Simulation summary

The point defect V(Sc)[0] in tetragonal BiZrSc (I4/mmm, tetragonal) (supercell size: 30 atoms) was studied in DFT-PBEsol, where its DOS near E_F (about ±0.4 eV) equals 0.933 states/eV per atom.